ZnPd2Ag in Fm-3m
functional: HSE06 hybrid DFT
formation energy: -0.44 eV per atom

Zr2SiGeO8 in I-4m2
functional: HSE06 hybrid DFT
formation energy: -3.02 eV per atom

NiAgPd2In2 in P3m1
functional: rMS-RPBEl
formation energy: -0.30 eV per atom

Mg5Ag6Al in Immm
functional: PET-MAD-S 1.6 (machine-learned potential)
formation energy: -0.20 eV per atom

Sc2AuAl in P4/mmm
functional: r2SCAN meta-GGA
formation energy: -0.67 eV per atom

Al2PSb in Pmc21
functional: HSE06 hybrid DFT
formation energy: -0.45 eV per atom

Ga2TeSe in Ima2
functional: DFT (PBEsol)
formation energy: -0.29 eV per atom

Ag3TlZrS4 in P-43m
functional: r2SCAN meta-GGA
formation energy: -0.71 eV per atom

Cd7MgS7Se in R3m
functional: SevenNet-l3i5 (machine-learned potential)
formation energy: -0.73 eV per atom

Cu2SO3 in P21/c
functional: DFT (PBEsol)
formation energy: -0.75 eV per atom

ZrTa2Fe3 in P4/mmm, spins ferromagnetic
functional: DFT (PBEsol)
formation energy: -0.20 eV per atom

ZrNb2Al4 in I4/mmm
functional: r2SCAN meta-GGA
formation energy: -0.47 eV per atom

SbAl4PAs4 in R3m
functional: MACE-MPA-0 (machine-learned potential)
formation energy: -0.32 eV per atom

C2H5F6N2As in P21/c
functional: rVV10
formation energy: -1.13 eV per atom

Fe3B in I-42m
functional: BLYP
remark: doubtful: it includes the strain energy of another functional's geometry
formation energy: -0.08 eV per atom

MgInN in P4/nmm
functional: PET-MAD-S 1.6 (machine-learned potential)
remark: doubtful: it includes the strain energy of another functional's geometry
formation energy: -0.38 eV per atom

HfMoSe3Te in P3m1
functional: rVV10
formation energy: -0.70 eV per atom

LuZnPTe in R-3m
functional: r2SCAN+D3(BJ)
formation energy: -0.97 eV per atom

Fe6BGe2 in P-62m
functional: AM05
remark: doubtful: it includes the strain energy of another functional's geometry
formation energy: -0.24 eV per atom

Fe4Rh5Zn in P4/mmm
functional: MACE-MPA-0 (machine-learned potential)
formation energy: -0.13 eV per atom

Sr2AuSbO6 in C2/m
functional: MACE-MPA-0 (machine-learned potential)
formation energy: -1.94 eV per atom

K2GeBr6 in I4/m
functional: MS-B86bl
formation energy: -1.08 eV per atom

Sc4PdAg2Ga in R-3m
functional: HSE06 hybrid DFT
formation energy: -0.59 eV per atom

α-Bi2SeO5
functional: DFT (PBEsol)
remark: doubtful: it includes the strain energy of another functional's geometry
formation energy: -0.97 eV per atom
experiment: formation enthalpy = -959.49 kJ/mol (298.15 K, solution reaction calorimetry)